Simulation summary

Ru2PtAl3 in Cmmm, orthorhombic by PET-OMat-S (machine-learned potential) => lowest q = 0 optical phonon frequency ν_opt (minus sign if imaginary) 105.9 cm-1
Zn4Si4Bi6SbP in P1, triclinic by PET-OMat-S+D3(BJ) (machine-learned potential) => average volume per atom 28.3 Å³ per atom
HfNbAg in P4/nmm, tetragonal, (1 0 0) slab, slab thickness = 8.5 Å by GAM => calculated VBM–CBM gap 0.00 eV
Zr4Pt4Si3Ge in Pm, monoclinic by PET-OMat-S (machine-learned potential) => average volume per atom 16.7 Å³ per atom